Compound; Symmetry; Case; Functional; Remark; Result
Pd1 Ru1 V6; Pm3̄, cubic; neutral vanadium-on-ruthenium antisite defect, 32-atom cell, from the pure elements; HSE06 hybrid DFT; doubtful: it includes the strain energy of another functional's geometry; defect formation enthalpy ΔH_f 1.35 eV
C1 N4 Nb1 Ti4; R3̄m, rhombohedral; -; OFR2; -; N(E) within ~0.4 eV of E_F 0.396 states/eV per atom
hexagonal ZrO; P-62m; (10-11) surface, 10.4 Å film; r2SCAN meta-GGA; -; N(E) within ~0.2 eV of E_F 0.205 states/eV per atom
C2 In1 Sn1 Ti4; P6̄m2, hexagonal; magnesium-for-indium substitution, 1 in 4; DFT (PBEsol); -; ΔE_sub 0.74 eV
tetratantalum hafnium pentacarbide (001); I4/m, tetragonal; 6.7 Å film; PET-OMAD-S (machine-learned potential); -; surface formation energy 1.73 J m⁻²
Cu4 P2 Sc1; -; (112̄0) slab, about 8 Å thick (on the ordered crystal's own axes); DFT (PBEsol); -; work function Φ 4.32 eV
ordered CdS₀.₆Te₀.₄; Imm2, orthorhombic; -; DFT (PBEsol); -; ΔH_f -0.50 eV per atom
In2 N3 Ti5; R3̄m, rhombohedral; zinc-for-indium substitution, 1 in 8; r2SCAN meta-GGA; -; N(E) within ~0.4 eV of E_F 0.499 states/eV per atom